Calculated properties

According to rev-vdW-DF2, ZrCp2Cl adsorbed on Si-terminated ZrSi2(021) (axes c < a < b) has a minimum bond length from adsorbed-species zirconium to surface silicon of 2.70 angstrom, a minimum bond length from adsorbed-species chlorine to surface zirconium of 2.79 angstrom, a longest Zr-C bond length in the adsorbate of 2.57 angstrom, a largest C-C bond length inside the adsorbate of 1.43 angstrom and an intramolecular Zr–Cl bond length of the adsorbed species of 2.50 angstrom.
According to r2SCAN on HSE06 geometries, Sr on Ga's site in wurtzite GaN (P63mc) (charge +1, spin 1, about Cs symmetry, nucleus: Ga with 4 N at 1.93 to 1.95 Å, 4.64 Å from the atom with the most spin, mean of 2 alike) (remark: rough, as it's sensitive to the k-mesh; the isotropic part lacks core polarization; in a test radical the isotropic part was over 25% off the all-electron value) has an isotropic hf interaction constant a of ⁶⁹Ga of -7.04 MHz and a ⁶⁹Ga anisotropic hyperfine parameter b (A∥ = a + 2b) of 1.73 MHz.
According to PBEsol ΔSCF on r2SCAN+rVV10 geometries, a Cl atom (bonded to W, and to Rh of the surface) of intact adsorbed WOCl4 on bare Rh(111) (coverage 1.01 per nm²) (remark: not checked against measurements; partly dissociated, with a bond stretched by over 18%; at best metastable, as a reacted form is lower) has a Cl 2p3/2 binding energy shift relative to Cl bonded to W in gas-phase WOCl4 (work function of the adsorbate-free surface added) of -1.76 eV.
At the r²SCAN level, manganese incorporated on the magnesium sublattice (MnMg) in magnesium monoxide (MgO) (Fm-3m) (total magnetization (μB): 3 for q = +2, 4 for q = +1) (remark: this method missed its lab check) shows a trap level E_t − E_v (1+/2+) of 1.41 eV and a trap depth E_c − E_t (1+/2+) of 4.28 eV.
At the PBEsol level, the band of the O-H stretch of OH bonded to Si (one mode per cell) at the reacting site after the step O-H* + MoCl5 → O-MoCl4* + HCl on SiO2(101) (α-cristobalite, 4.9 single silanols/nm²) (cell covering 1.6 square nanometres) (remark: the product may have lower forms) shows an average length of the stretching bonds of 0.972 angstrom.
At the TASK on r2SCAN geometries level, BP (F-43m) with Mg on 1.56% of the B sites (6.7×10²⁰ cm⁻³) (periodic array of neutral dopants, at the undoped r2SCAN lattice, no spin-orbit coupling) (remark: not checked against measurements; its carriers are neither clearly free nor bound; the valence band edge is ill-defined) shows a theoretical center of gravity of the in-gap impurity band relative to the valence-band maximum of 0.05 eV, a theoretical in-gap impurity band minimum (energy above the VBM) of -0.08 eV, a theoretical maximum energy of the in-gap impurity band (IB), referenced to E_v of 0.25 eV, an in-gap impurity band (IB) occupancy of 62 %, a dopant (Mg) contribution to the in-gap defect band of 3 % and a contribution of the atoms neighboring Mg to the in-gap impurity band of 25 %.
At the r²SCAN level, an In atom (bonded to 5 O and 1 H; to 6 O without the defect; 1.87 Å from the defect) at an O vacancy holding one H (charge +1; as H on metal; the missing O was bonded to 3 In; nearest metals In at 1.7 Å, In at 2.0 Å, In at 3.3 Å, Zn at 3.5 Å and In at 3.6 Å) in In-Zn-O in the amorphous phase (In:Zn at. ratio 2:1) (remark: such values missed their lab check, which had only other elements; a learned potential made the glass; includes a lasting rearrangement of the glass) shows a ¹¹⁵In NMR quadrupolar coupling parameter C_Q of -66 MHz and an asymmetry η_Q of the quadrupole coupling tensor of 0.62.
According to PBEsol on HSE06 geometries, the fluorine–niobium complex (FO–NbZr) in m-zirconium oxide (charge +1, spin 1/2, on the O site with 3 Zr at a mean 2.09 Å, about C1 symmetry, nucleus: Zr with 7 O at 2.05 to 2.31 Å, 3.5 Å from the atom with the most spin) (remark: hardly checked against measurements for such a metal; the isotropic part lacks core polarization) has a ⁹¹Zr anisotropic hyperfine coupling constant b (A∥ = a + 2b) of -0.39 MHz.